With HSE, we obtain for near-interfacial V_O in an amorphous La2O3/SiO2 bilayer, both layers amorphous (2-coordinated site (all Si) in amorphous SiO2, 1.6 Å away from interface 1) (remark: one site in one model; a metastable level; a nearby site is lower; a lower state of another sort isn't counted; this method missed its lab check) a transition level above valence band of amorphous La2O3 (+1/0) of 0.70 eV, a transition level below conduction band of amorphous La2O3 (+1/0) of 4.02 eV, a transition level above valence band of amorphous SiO2 (+1/0) of 2.74 eV and a transition level below conduction band of amorphous SiO2 (+1/0) of 4.74 eV.